Simulation summary

| formula | system | theory | remark | result |
|---|---|---|---|---|
| TaCl5 on a Si(100)-(2×1) slab whose dimer atoms each carry one F | molecular adsorption, coverage 0.85 nm⁻² | ωB97M-V//r²SCAN+rVV10 | not checked against measurements | electronic adsorption energy ΔE_ads, exothermic negative -0.92 eV |
| O3 adsorbed on amorphous HfO2 with 6.7 F per nm² | coverage 0.84 per nm², intact | RPBE-D3//r²SCAN+rVV10 | not checked against measurements; the gap nearly closes, so it's sensitive to the cell and method; one small patch, and a learned potential made the glass; the surface is metastable, as it has a lower form | electronic adsorption energy ΔE_ads, exothermic negative -0.47 eV |
| NH3 adsorbed on α-cristobalite SiO2(101) with 4.9 single silanols per nm² | coverage 0.61 per nm², intact | RPA@PBEsol//r²SCAN+rVV10 | the same calculation in CCSD(T)-corrected RPA+rSE missed its lab check | electronic adsorption energy ΔE_ads, exothermic negative -0.58 eV |
| C2H5SH(ads) on clean Ru(0001) | molecular adsorption, coverage 0.99 nm⁻² | vdW-DF2 | the same calculation in r2SCAN+rVV10 missed its lab check; at best metastable, as a reacted form is lower in r2SCAN+rVV10 | electronic adsorption energy ΔE_ads, exothermic negative -0.93 eV |
| HBr on amorphous Al2O3 with 7.2 OH/nm² | molecular adsorption, coverage 0.90 nm⁻² | rev-vdW-DF2//r²SCAN+rVV10 | not checked against measurements; one small patch, and a learned potential made the glass; the surface is metastable, as it has a lower form; at best metastable, as a reacted form is lower in r2SCAN+rVV10 | electronic adsorption energy ΔE_ads, exothermic negative -0.47 eV |
| (3-aminopropyl)triethoxysilane adsorbed on β-Si3N4(0001) with 6.0 F and 6.0 NH per nm² | coverage 0.67 per nm², intact | ωB97M-V//r²SCAN+rVV10 | not checked against measurements | electronic adsorption energy ΔE_ads, exothermic negative -1.03 eV |
| CH3CN adsorbed on the Mo(110) surface | - | RPBE//rev-vdW-DF2 | the same calculation in rev-vdW-DF2 missed its lab check | adsorbate binding energy (negative = attractive) -2.25 eV; formation energy referenced to gas-phase CH4, NH3 and H2 1.24 eV |
| Zr(NMe2)4 adsorbed on Ge(100)-(2×1), with one H on each dimer atom | coverage 0.78 per nm², intact | ωB97M-V//r²SCAN+rVV10 | not checked against measurements | electronic adsorption energy ΔE_ads, exothermic negative -0.82 eV |